First-principles data

## solid Co(C12H20P)(acac) (C12H20P has SMILES CC(C)(C)c1ccc(C(C)(C)C)[p-]1), molecular solid, space group: P-1, formula units per primitive cell: 2
rev-vdW-DF2 results
shortest Co···C contact between neighbouring molecules: 3.72 Å